DFT results

Q: What does r2SCAN give for Zr₄TaN₄ (I4/m)?
A: The electrical resistivity of a square nanowire 8 nm wide at room temperature (r2SCAN) is 55.3 μΩ·cm.

Q: What does r2SCAN give for PtTe₂ (platinum ditelluride) (P3̄m1)?
A: The electrical resistivity of a square nanowire 8 nm wide at room temperature (r2SCAN) is 60.5 μΩ·cm.

Task: estimate the r2SCAN result for ZrTi2Ni (Cmcm).
Answer: electrical resistivity of a square nanowire 8 nm wide at room temperature (r2SCAN) 53.6 μΩ·cm

Q: What does r2SCAN give for ScPtCu₂ (Pmmn)?
A: The electrical resistivity of a square nanowire 8 nm wide at room temperature (r2SCAN) is 31.4 μΩ·cm.

Q: What does r2SCAN give for Nb₂Ru₆B (Fm3̄m)?
A: The electrical resistivity of a square nanowire 8 nm wide at room temperature (r2SCAN) is 32.8 μΩ·cm.

Task: estimate the r2SCAN result for Ca₂Zn₅Ge (P2₁/m).
Answer: electrical resistivity of a square nanowire 8 nm wide at room temperature (r2SCAN) 31.7 μΩ·cm

Q: What does r2SCAN give for Ti₂GeN (P6₃/mmc)?
A: The electrical resistivity of a square nanowire 8 nm wide at room temperature (r2SCAN) is 22.9 μΩ·cm.

Task: estimate the r2SCAN result for LiPd6Al (Fm-3m).
Answer: electrical resistivity of a square nanowire 8 nm wide at room temperature (r2SCAN) 37.6 μΩ·cm

Task: estimate the r2SCAN result for Sc₆Ni₂Al (Immm).
Answer: electrical resistivity of a square nanowire 8 nm wide at room temperature (r2SCAN) 168.6 μΩ·cm

Task: estimate the r2SCAN result for Ti₃Ta₂C₄ (P3̄m1).
Answer: electrical resistivity of a square nanowire 8 nm wide at room temperature (r2SCAN) 41.3 μΩ·cm

Q: What does r2SCAN give for AcIr3Ga2 (P6/mmm)?
A: The electrical resistivity of a square nanowire 8 nm wide at room temperature (r2SCAN) is 11.0 μΩ·cm.

Task: estimate the r2SCAN result for MgHf₃N₄ (Pm3̄m).
Answer: electrical resistivity of a square nanowire 8 nm wide at room temperature (r2SCAN) 24.6 μΩ·cm

Task: estimate the r2SCAN result for Sc4SiTe3 (R-3m).
Answer: electrical resistivity of a square nanowire 8 nm wide at room temperature (r2SCAN) 72.8 μΩ·cm

Task: estimate the r2SCAN result for LaIrCu (Imma).
Answer: electrical resistivity of a square nanowire 8 nm wide at room temperature (r2SCAN) 61.8 μΩ·cm

Task: estimate the r2SCAN result for La₄SnTe₃ (P2/c).
Answer: electrical resistivity of a square nanowire 8 nm wide at room temperature (r2SCAN) 61.0 μΩ·cm

Q: What does r2SCAN give for Y₁₁Ni₄Al₉ (Cmmm)?
A: The electrical resistivity of a square nanowire 8 nm wide at room temperature (r2SCAN) is 34.1 μΩ·cm.

Q: What does r2SCAN give for Nb₄Ru (R3̄m)?
A: The electrical resistivity of a square nanowire 8 nm wide at room temperature (r2SCAN) is 20.5 μΩ·cm.

Q: What does r2SCAN give for Ta6W5Ir (C2/m)?
A: The electrical resistivity of a square nanowire 8 nm wide at room temperature (r2SCAN) is 24.2 μΩ·cm.

Q: What does r2SCAN give for Hf₃C₂N (Immm)?
A: The electrical resistivity of a square nanowire 8 nm wide at room temperature (r2SCAN) is 18.5 μΩ·cm.

Task: estimate the r2SCAN result for Ba₆Pd₂Ag (P3̄1m).
Answer: electrical resistivity of a square nanowire 8 nm wide at room temperature (r2SCAN) 76.6 μΩ·cm

Task: estimate the r2SCAN result for ScMg₂Ni (Cmcm).
Answer: electrical resistivity of a square nanowire 8 nm wide at room temperature (r2SCAN) 31.8 μΩ·cm

Task: estimate the r2SCAN result for Au₂InGa₂ (P6₃/mmc).
Answer: electrical resistivity of a square nanowire 8 nm wide at room temperature (r2SCAN) 21.8 μΩ·cm

Q: What does r2SCAN give for YAu₆Si₂ (P4/mmm)?
A: The electrical resistivity of a square nanowire 8 nm wide at room temperature (r2SCAN) is 36.9 μΩ·cm.

Task: estimate the r2SCAN result for LiBa₂Sn₆ (P3̄m1).
Answer: electrical resistivity of a square nanowire 8 nm wide at room temperature (r2SCAN) 53.7 μΩ·cm

Q: What does r2SCAN give for Y3Ge5 (Fdd2)?
A: The electrical resistivity of a square nanowire 8 nm wide at room temperature (r2SCAN) is 84.5 μΩ·cm.

Q: What does r2SCAN give for Nb₃W (Fm3̄m)?
A: The electrical resistivity of a square nanowire 8 nm wide at room temperature (r2SCAN) is 17.9 μΩ·cm.

Task: estimate the r2SCAN result for Ca3YIn4 (Im-3m).
Answer: electrical resistivity of a square nanowire 8 nm wide at room temperature (r2SCAN) 27.4 μΩ·cm

Task: estimate the r2SCAN result for Hf₃InC₂ MAX phase.
Answer: electrical resistivity of a square nanowire 8 nm wide at room temperature (r2SCAN) 25.6 μΩ·cm

Q: What does r2SCAN give for L12 Zr₃In?
A: The electrical resistivity of a square nanowire 8 nm wide at room temperature (r2SCAN) is 52.5 μΩ·cm.

Task: estimate the r2SCAN result for CaIn (I4/mmm).
Answer: electrical resistivity of a square nanowire 8 nm wide at room temperature (r2SCAN) 19.2 μΩ·cm

Task: estimate the r2SCAN result for Sc₄Se₃S₂ (C2/m).
Answer: electrical resistivity of a square nanowire 8 nm wide at room temperature (r2SCAN) 71.1 μΩ·cm